Computed values

compound; functional; remark; result
AlGaN2(0001) with a PdCu overlayer; r2SCAN with HSE06 band edges; this method failed its lab check; "E_c − E_F at the interface 1.77 eV; E_F − E_v at the interface 2.41 eV"
Pbcn W2C(010) on C2/c Ta2O5(110); r2SCAN+rVV10 with HSE06 band edges; this method failed a lab check: a barrier's change between two metals on one substrate; "E_c − E_F at the interface 0.73 eV; E_F − E_v at the interface 3.95 eV"
a-Al0.5P0.5O1.45N0.36 in contact with InGaAs2; r2SCAN with hybrid band edges; "a learned potential made the glass; this method failed its lab check"; "E_c(insulator) - E_c(semiconductor) 4.229 eV; E_v(semiconductor) - E_v(insulator) 2.625 eV"
a-Al0.8La0.2O1.09N0.27 in contact with GaN; r2SCAN with hybrid band edges; "a learned potential made the glass; this method failed a lab check: barrier for electrons"; E_c(insulator) - E_c(semiconductor) 2.019 eV
Pd7Se2(001) (P21/c)/CaSnO3(010) (Pnma) interface; r2SCAN+rVV10 with HSE06 band edges; this method failed a lab check: a barrier's change between two metals on one substrate; "E_c − E_F at the interface 1.72 eV; E_F − E_v at the interface 2.48 eV"
ScPt(110) (Pm-3m)/BaTiO3(010) (Amm2) interface; r2SCAN+rVV10 with HSE06 band edges; this method failed a lab check: a barrier's change between two metals on one substrate; "E_c − E_F at the interface 0.14 eV; E_F − E_v at the interface 3.37 eV"
diamond(111) with a NiAs2 overlayer; r2SCAN with HSE06 band edges; this method failed its lab check; "E_c − E_F at the interface 3.97 eV; E_F − E_v at the interface 1.32 eV"
PdCoO2(0001) (R-3m)/ZrS3(001) (P21/m) interface; r2SCAN+rVV10 with HSE06 band edges; this method failed a lab check: a barrier's change between two metals on one substrate; "E_c − E_F at the interface 0.52 eV; E_F − E_v at the interface 1.45 eV"
LaS(100) (Fm-3m)/NbRuSb(110) (F-43m) interface; r2SCAN+rVV10 with HSE06 band edges; this method failed a lab check: a barrier's change between two metals on one substrate; "E_c − E_F at the interface 0.49 eV; E_F − E_v at the interface 0.50 eV"
1L MoTe2 in contact with Pt(110); r2SCAN+rVV10 with HSE06 band edges; this method failed a lab check: a barrier's change between two contacts, against spectra; "E_c − E_F at the interface 0.82 eV; E_F − E_v at the interface 0.555 eV"
PtSn(10-11) (P63/mmc)/AlSb(110) (F-43m) interface; r2SCAN+rVV10 with HSE06 band edges; this method failed a lab check: a barrier's change between two metals on one substrate; "E_c − E_F at the interface 1.04 eV; E_F − E_v at the interface 0.51 eV"
TiB2(0001) (P6/mmm)/ZnSiAs2(110) (I-42d) interface; r2SCAN+rVV10 with HSE06 band edges; this method failed a lab check: a barrier's change between two metals on one substrate; "E_c − E_F at the interface 0.82 eV; E_F − E_v at the interface 0.87 eV"